Computed values

SbTeCl, sheet / LDA (remark: doubtful) / ionization potential 5.67 eV
rhombohedral Au2AlGaO4 (R-3m) / PET-OMat-S (machine-learned potential) / Hill shear modulus 63.88 GPa / VRH-averaged elastic modulus E 168.5 GPa / c11 247.9 GPa / c12 86.88 GPa / c13 86.03 GPa / c33 416.9 GPa
monoclinic HfTiS3Se (Cm), shear strain of +1.8% between the [001] and [010] directions / r2SCANh / calculated bandgap energy 0.94 eV
tetragonal Sb2PBi (I-42d) / r2SCAN / enthalpy of formation 0.30 eV atom⁻¹
AuSb3O6 (P2/m), at 10 GPa / PBEsol / cell volume per atom 13.2 Å³ per atom
hexagonal Zr2SiC (P6_3/mmc) / v2-sregTM / D(E) averaged from about 0.2 eV below to about 0.2 eV above EF 0.368 states/eV per atom
tetragonal WCu7 (I4/mmm) / MACE-MPA-0 (machine-learned potential) / bulk elastic modulus 161 GPa
HfCrNb2C4 (C2/m), spins ferromagnetic / PBEsol / net magnetization 0.22 μB/atom